Calculated properties

Task: estimate the r2SCAN+rVV10 result for a surface N atom (bonded to H and Si, and to Si of the adsorbate; 0.1 Å below the adsorbate-free surface's top heavy atom) beside the adsorbed product of the step N-H* + N-SiH(NMe2)2* → (N)2SiH(NMe2)* + HNMe2 (earlier: SiH(NMe2)3 binds at N-H and loses NMe2 as HNMe2) on NH2/NH-terminated β-Si3N4(0001) with 6.0 NH2 nm⁻² and 6.0 NH nm⁻² (areal coverage of 0.67 per square nanometer) (remark: the product may have lower forms).
Answer: d(N–H) 1.01 angstrom, d(N–Si) 1.71 angstrom and surface–adsorbate N–Si bond length 1.73 angstrom